Simulation summary

compound & space group & case & functional & remark & result \\
\hline
amorphous phase of In-Ga-Zn-O with 1:1:2 cation stoichiometry & - & In atom (with a share of the trapped electrons; neighbours O at 2.17, 2.18 and 2.28 Å; nearest metal Zn at 2.75 Å; 3.66 Å from the defect) at interstitial H (charge -1; as a hydroxyl; nearest metals Zn at 2.5 Å, Zn at 2.5 Å, Zn at 2.6 Å, Ga at 2.7 Å and In at 2.8 Å) & LAK ΔSCF on r2SCAN geometries & not checked against measurements; a learned potential made the glass; metals trap two of the electrons, and in HSE06 such forms are almost never as stable as charge +1; includes a lasting rearrangement of the glass; without the cell's charged background, about 0.2 eV higher per unit of positive charge & core-level In 3d binding-energy shift (relative to its element's mean in the defect-free film) 0.00 eV \\
β-Ga$_2$O$_3$ & C2/m, monoclinic & Be$_\text{Ga}$ defect, tetrahedral Ga site, charge -1, no free-carrier scattering, 1e20 defects/cm³, averaged over directions & HSE06 (partly with r2SCAN force constants) + T-matrix and Boltzmann transport & the same calculation in r2SCAN missed its lab check on dopants that give free carriers; the defect's scattering is probably a little low; the change in the bonds probably reaches beyond the atoms calculated & lattice thermal conductivity at 300 K (with only the defect's force-constant change) 14.9 W/(m K) \\
amorphous phase of In-Ga-Zn-O with 5:1:3 cation stoichiometry & - & In atom (bonded to 6 O; 2.60 Å from the defect) at interstitial H (charge -1; as a hydroxyl; nearest metals In at 2.4 Å, In at 2.6 Å, In at 2.6 Å, Ga at 2.7 Å and In at 3.0 Å) & r2SCAN & not checked against measurements; a learned potential made the glass; the structure isn't a minimum in HSE06; it may ionize in a larger cell; metals trap two of the electrons, and in HSE06 such forms are almost never as stable as charge +1; without the cell's charged background, about 0.2 eV higher per unit of positive charge; with the core hole its sign may differ & initial-state In 1s binding-energy shift (relative to its element's mean in the defect-free film) 0.20 eV; initial-state In 1s binding-energy shift (relative to the same atom without the defect) 0.23 eV \\
BPSG oxide with atomic ratios B/Si = 3/14 and P/Si = 2/14 (simulation cell Si$_{28}$B$_6$P$_4$O$_{75}$) & - & one Kr atom, at one cell's bottleneck, in a ring of 5 Si, 2 B and 7 O atoms, centred 2.01 Å from the nearest atom of the undisturbed glass, closest contact Kr to O 2.63 Å & r2SCAN on r2SCAN+rVV10 geometries & not checked against measurements; the glass is a bond-switching model; bonds of the glass change; counted from a lower form of the glass & barrier to permeation (highest point of the easiest path through the glass, relative to the free gas) 2.51 eV; barrier to diffusion (highest point of the easiest path through the glass, relative to the lowest site) 2.46 eV \\
SiHCl$_3$(a) → SiHCl$_2$(a) + Cl(a) on the Ni(111) facet & - & - & RPBE//rev-vdW-DF2 & not checked against measurements & reaction energy (each species adsorbed separately) -0.78 eV \\
clean Pd(111) & - & etch step HF(g) → F (on 3 Pd) + H (on 3 Pd) (HF breaking its H-F bond), 1.05 nm² cell & rev-vdW-DF2//r2SCAN+rVV10 & not checked against measurements; its electronic state is in doubt & adsorption energy before reaction (negative if bound) -0.17 eV; reaction energy (from the separated reactants to the product) 0.01 eV \\
gas-phase dissociative ionization e⁻ + NEt → CH3CHN⁺ (rearranged) + H + 2 e⁻ & - & parent molecule: ethylnitrene & CCSD(T)//ωB97X-D3(BJ) & not checked against measurements & thermochemical threshold energy at 0 K 7.72 eV \\
CH$_3$N(CH$_2$)NH$_2$ adsorbed on the Ru (0001) facet & - & - & RPBE//rev-vdW-DF2 & the same calculation in rev-vdW-DF2 missed its lab check & formation energy (against CH4(g), NH3(g) and H2(g)) 3.59 eV \\
dissociation of SiH$_3$Cl* into SiH$_2$Cl* and H* on the Si-terminated TiSi(210) surface (lattice parameters b < c < a) & - & - & harmonic transition-state theory on r2SCAN+rVV10//rev-vdW-DF2 & the same calculation in rev-vdW-DF2 missed its lab check on barriers & log10 of the forward rate constant in s⁻¹ (200 °C) 12.0; log10 of the forward rate constant in s⁻¹ (300 °C) 12.3; log10 of the forward rate constant in s⁻¹ (400 °C) 12.5; log10 of the backward rate constant in s⁻¹ (300 °C, per site at unit coverages) 12.0; log10 of the reaction probability per collision from the gas (300 °C) 0.0 \\
reaction CuCl(NH$_2$)(g) + e⁻ → CuCl(g) + NH$_2$⁺(g) + 2e⁻ & - & - & r2SCAN-D4//ωB97X-D3(BJ) & not checked against measurements; the double hybrid and the other functionals disagree & thermochemical threshold energy at 0 K 13.89 eV \\
the reaction Mo(NH)Cl2* → MoCl2* + NH* on Mo/N-terminated β-Mo2N(001) & - & - & rev-vdW-DF2 & - & Mo-N distance in the transition state (breaking bond) 2.60 Å; magnitude of the transition state's imaginary frequency (rigid slab) 119 cm-1; net Bader charge on the adsorbate in the transition state -1.28 e; zero-point correction to the forward barrier -0.01 eV \\
α-quartz SiO2 & P3221 & Sn on Si's site next to interstitial O, charge +2, spin 1, about C1 symmetry, nucleus: O with 2 Si at 1.61 to 1.62 Å, 2.82 Å from the atom with the most spin & HSE06 & - & isotropic ¹⁷O hyperfine coupling a -1.04 MHz; axial ¹⁷O hyperfine coupling b (A∥ = a + 2b) -1.25 MHz; quadrupole coupling eQVzz/h of ¹⁷O -5.37 MHz; field-gradient asymmetry η 0.15; net spin on the atom (in its Voronoi cell) 0.010 electrons; net p spin on the atom (in its PAW sphere) 0.009 electrons \\
gaseous TeCl(OEt) & - & name: chloro(ethoxo)tellurium & ωB97X-D3(BJ) & - & Hirshfeld charge on the Te atom 0.30 e; Hirshfeld charge on the Cl atom -0.16 e; Hirshfeld charge on the ethoxo ligand -0.14 e \\
germanium (100) surface in the 2×1 reconstruction with one hydrogen atom bonded to each dimer atom & - & Si atom (in C3H9Si; bonded to 3 C, and to Ge of the surface) of the adsorbed product of the step Ge-H* + SiMe3(NMe2) → Ge-SiMe3* + HNMe2, coverage 0.78 per nm² & r2SCAN ΔSCF on r2SCAN+rVV10 geometries & its lab check passed, but had no case like this; the product may have lower forms & core-level Si 2p3/2 binding energy (from the vacuum level of the adsorbate-free surface, calibrated to one measured line) 104.51 eV \\
amorphous InGaZnO4 of low density (5.24 g/cm³) & - & O atom (bonded to 2 Ga and 1 Zn at 1.84 to 1.98 Å), defect-free, quenched sample 2 & LAK on r2SCAN geometries & such values missed their lab check; a learned potential made the glass & quadrupole coupling C_Q of ¹⁷O 5.27 MHz \\
asymmetric 48.2° grain boundary (5 -7 1)/(-1 -1 1) (Σ15) in L12 Al3Sc & - & - & PBEsol + Landauer transport & the same calculation in r2SCAN missed its lab check on pure metals' clean boundaries & specific resistance 1.97 fΩ m²; mean electron reflection probability (incident from the (5 -7 1) grain) 53.3 %; mean electron reflection probability (incident from the (-1 -1 1) grain) 51.3 %; Landauer conductance per area 0.2658 ×10¹⁵ S/m² \\
monoclinic HfO2 & P21/c & As on O's site, charge +2, spin 1/2, on the O site with 3 Hf at a mean 2.08 Å, about C1 symmetry, nucleus: Hf with 6 O at 2.02 to 2.29 Å and 1 As at 2.83 Å, 2.83 Å from the atom with the most spin & DD-PBE0 on HSE06 geometries & this charge is never the stable one & net spin on the atom (in its Voronoi cell) 0.096 electrons \\
TaTe4 & P4/mcc & r2SCAN structure & LAK + Boltzmann transport with a constant mean free path & not checked against measurements; without dispersion, so weakly bound layers or chains may lie too far apart & transverse orbital magnetoresistance Δρ/ρ (averaged over three axes, with field times mean free path at 100 T nm) 1.4 %; transverse orbital magnetoresistance Δρ/ρ (averaged over three axes, with field times mean free path at 1000 T nm) 35 %; longitudinal orbital magnetoresistance Δρ/ρ (averaged over three axes, with field times mean free path at 100 T nm) 0.74 %; longitudinal orbital magnetoresistance Δρ/ρ (averaged over three axes, with field times mean free path at 1000 T nm) 18 % \\
beta-Si3N4 & P63/m & interstitial Ir, net spin 1 μB at charge -2 and 0 μB at charge -3, in a metastable form at charge -2 & HSE06 & one charge is never the lowest (negative U); such values missed their lab check & relaxation energy (charge -2, from the geometry of charge -3) 0.99 eV; Huang Rhys factor (charge -2, from the geometry of charge -3) 31; effective phonon energy (charge -2, along the -2/-3 configuration coordinate) 27 meV; relaxation energy (charge -3, from the geometry of charge -2) 1.31 eV; Huang Rhys factor (charge -3, from the geometry of charge -2) 37; effective phonon energy (charge -3, along the -2/-3 configuration coordinate) 31 meV \\
Si(001)-2×1, otherwise covered with H, at −1.5% in-plane strain & - & reaction Cl* + H* → HCl(g) (recombinative desorption; both atoms leave one Si atom) with both atoms from the first of two neighbouring top atoms that aren't dimerised (SiH-Cl and SiH-H), 2.29 nm² cell & transition-state theory on ωB97M-V//r2SCAN+rVV10 with a CCSD(T) cluster correction & r2SCAN+rVV10 missed its lab check on barriers & log10 of the rate constant of crossing the barrier in s⁻¹ (400 °C) -7.5; log10 of the rate constant of crossing the barrier in s⁻¹ (600 °C) -2.5; log10 of the rate constant of crossing the barrier in s⁻¹ (800 °C) 0.6; log10 of the rate constant of crossing the barrier in s⁻¹ (1000 °C) 2.7 \\
stack of HfO$_2$ (monoclinic, (010) orientation) between TiN(001) electrodes with its oxygen content raised by 7.5 atoms/nm² & - & N vacancy (in the electrode's outer plane; nearest its centre are O at 0.3 Å, Ti at 1.9 Å and Ti at 2.0 Å) in a stack & PBEsol on r2SCAN geometries & atoms' shifts narrowly missed their lab check; one small model of the interface; includes a wider rearrangement of the stack; atoms move off their sites & initial-state O 1s binding-energy shift caused by the defect (one atom 3.0 Å from the defect's centre) 0.17 eV; initial-state N 1s binding-energy shift caused by the defect (one atom 3.1 Å from the defect's centre, the lower in value of 2 sorts there) 0.02 eV; initial-state N 1s binding-energy shift caused by the defect (one atom 3.1 Å from the defect's centre, the higher in value of 2 sorts there) 0.21 eV; initial-state N 1s binding-energy shift caused by the defect (one atom 3.2 Å from the defect's centre, the lower in value of 2 sorts there) 0.07 eV; initial-state N 1s binding-energy shift caused by the defect (one atom 3.2 Å from the defect's centre, the higher in value of 2 sorts there) 0.42 eV \\
stack of MoSe2, MoSe2 and WSe2 (bottom to top) in AbA BcB CaC stacking & - & sites lettered from the bottom, anions in capitals, strained to a common lattice & HSE06 on r2SCAN+rVV10 geometries & not checked against measurements & computed band gap 1.6 eV \\
the gas-phase reaction N2H4 → NH2NH + H & - & - & r2SCAN+rVV10//PBE0-D3(BJ) & not checked against measurements & reaction enthalpy at 298 K 318.8 kJ/mol \\
gas-phase reaction BMe2(OEt) → BHMe2 + MeCHO & - & - & transition-state theory on PBE0-D3(BJ) & not checked against measurements & log10 of the high-pressure rate constant in s⁻¹ (200 °C) -11.1; log10 of the high-pressure rate constant in s⁻¹ (300 °C) -6.8; log10 of the high-pressure rate constant in s⁻¹ (400 °C) -3.7 \\
Y11Ni4In9 & Cmmm & r2SCAN structure, axes c < a < b & LAK + Boltzmann transport with a constant relaxation time & the same calculation in r2SCAN missed its lab check on Hall coefficients for a constant mean free path; the mean Hall coefficient's sign depends on the scattering that is assumed; so anisotropic that a polycrystal's value can lie far from the mean & ordinary weak-field Hall coefficient at 295 K (negative if electron-like) (field along a) -5.20 ×10⁻¹⁰ m³/C; ordinary weak-field Hall coefficient at 295 K (negative if electron-like) (field along b) -6.93 ×10⁻¹⁰ m³/C; ordinary weak-field Hall coefficient at 295 K (negative if electron-like) (field along c) 7.06 ×10⁻¹⁰ m³/C; ordinary weak-field Hall coefficient at 295 K (negative if electron-like) (averaged over directions) -1.69 ×10⁻¹⁰ m³/C \\
Nd-substituted anatase TiO$_2$ with 2 Nd on the Ti sublattice and 1 vacancy on the O sublattice per 16 f.u. & - & lowest arrangement found, stress-free, space group P1, the ideal anatase cell's axes a ≤ b, single domain at 0 K and fixed strain & LDA & the same calculation in r2SCAN+rVV10 missed its lab check; the cell is polar, so this may be a frozen ferroelectric's response & permittivity between fields of ±1 MV/cm (along b) 63.1; polarization induced by 1 MV/cm (along b, in the stiffer sense) 4.66 μC/cm²; energy density stored at 1 MV/cm (along b, in the stiffer sense) 2.05 J/cm³; polarization induced by 1 MV/cm (along b, in the softer sense) 6.33 μC/cm²; energy density stored at 1 MV/cm (along b, in the softer sense) 2.07 J/cm³ \\
amorphous phase of In-Ga-Zn-O with 4:2:3 cation stoichiometry & - & In atom (neighbours O at 2.02, 2.14, 2.19, 2.26 and 2.29 Å; H at 1.94 Å; nearest metal In at 3.07 Å; 1.94 Å from the defect) at an O vacancy holding two H (charge +2; as one H on metal and a hydroxyl; the missing O was bonded to 3 In and 1 Zn; nearest metals In at 2.0 Å, Zn at 2.1 Å, In at 2.3 Å, In at 2.7 Å and Ga at 3.1 Å) & r2SCAN & not checked against measurements; a learned potential made the glass; without the cell's charged background, about 0.2 eV higher per unit of positive charge; with the core hole its sign may differ & initial-state In 1s binding-energy shift (relative to its element's mean in the defect-free film) -0.05 eV; initial-state In 1s binding-energy shift (relative to the same atom without the defect) 0.26 eV \\
gas-phase dissociation SiF3(SMe) → SiF3 + SMe & - & - & B2GP-PLYP-D3(BJ)//ωB97X-D3(BJ) & not checked against measurements & bond dissociation energy at 0 K 3.93 eV \\
clean Si$_{0.5}$Ge$_{0.5}$(100)-p(2×2) surface with buckled dimers & - & recoil ejection of Si from the surface, kick along the outward normal to the Si atom, which has 2 Si-Ge and 1 Si-Si bonds to the surface and lies 0.90 Å below the highest atom, 1.22 nm² cell at 0 K, one trajectory after a recoil of 6.718 eV & r2SCAN molecular dynamics & - & gain in potential energy (at 88.49 fs) 5.88 eV; gain in potential energy (at 116.31 fs) 6.01 eV; gain in potential energy (at 156.06 fs) 6.01 eV \\
Si$_2$N$_2$O & Cmc2$_1$, orthorhombic & (H$_\text{i}$ + Al$_\text{Si}$) complex, charge +1, spin 1/2, about C1 symmetry, nucleus: Si with 1 O at 1.60 Å and 3 N at 1.70 to 1.77 Å, 1.77 Å from the atom with the most spin & HSE06 & - & net spin on the atom (in its Voronoi cell) -0.007 electrons; net s spin on the atom (in its PAW sphere) -0.003 electrons; net p spin on the atom (in its PAW sphere) -0.009 electrons \\
(2×2) phase of fcc-site O on Ir(111) at 1/4 ML coverage & - & Hf atom (bonded to 4 Cl, and to O of the surface) of intact adsorbed HfCl4, coverage 0.98 per nm² & RPBE ΔSCF on r2SCAN+rVV10 geometries & its lab check passed, but had no case like this; its calibration, in a metal, may not carry over; less sure for a transition metal in a compound & core-level Hf 4f7/2 binding energy (from the Fermi level, calibrated to one measured line) 16.01 eV \\
an isolated pair of neutral Ti and Zr atoms & - & lowest electronic state found, relative to the separate atoms & scalar-relativistic PBE0 & not checked against measurements & interaction energy (2 Å apart) -1.889 eV \\